Computed values

Q: What does PBEsol give for rhombohedral potassium niobate (remark: doubtful)?
A: The calculated band gap is 2.33 eV.

Task: estimate the PBE result for FeTeS [Pmn21, No. 31] (shear strain of +2.25% between the [001] and [100] directions).
Answer: lowest optical phonon at the zone centre (negative if imaginary) 122.9 cm⁻¹

Q: What does SevenNet-l3i5 (machine-learned potential) give for CaSnHf2O6 [Amm2, No. 38]?
A: The bulk modulus is 111 GPa.

Task: estimate the MACE-MPA-0 (machine-learned potential) result for In3GaNAs3 [Pmm2, No. 25].
Answer: bulk modulus 64 GPa

Task: estimate the PBE result for ScBi2FeO6 [R3, No. 146] ((0001) biaxial strain, ε = +1%).
Answer: largest spin moment on one atom 3.923 μB, hole mass (harmonic mean over directions) 3.325 m_e, energy relative to the unstrained cell 2.238 meV/atom and mean in-plane stress, positive in tension 2.615 GPa

Task: estimate the PBEsol result for Ti2CN [R-3m, No. 166] ((0001) biaxial strain, ε = +1%).
Answer: density of states within about 0.2 eV of the Fermi level 0.324 states/eV per atom, mean Fermi velocity 6.046 10⁵ m/s, energy relative to the unstrained cell 3.462 meV/atom and mean in-plane stress, positive in tension 5.967 GPa

Q: What does rev-vdW-DF2 give for TaMo3S5Se3 [P3m1, No. 156] ((0001) biaxial strain, ε = +1%)?
A: The energy relative to the unstrained cell is 2.684 meV/atom and the mean in-plane stress, positive in tension is 2.225 GPa.

Task: estimate the LDA result for cubic CaVO3 [Pm-3m, No. 221] (at 3 GPa).
Answer: density of states within about 0.2 eV of the Fermi level 0.279 states/eV per atom and spin polarisation near the Fermi level 8.74 %